Computed values

Q: What does r2SCAN+rVV10 give for BaCu2GeTe4 (P3121)?
A: The bulk elastic modulus is 39 GPa.

Task: estimate the r2SCAN meta-GGA result for Cs2Bi2V2MoO12 (Cc).
Answer: bulk elastic modulus 33 GPa